Computed values

a thermal average over PBEsol's bands (fitted to HSE06's, with spin-orbit coupling) run on CaPtO3 (space group Cmcm) finished: hole conductivity effective mass (HSE06 bands) = 3.034 m0
r²SCAN run on Hf3B3C (space group Cmcm, no. 63) finished: ΔE_f = -1.00 eV atom⁻¹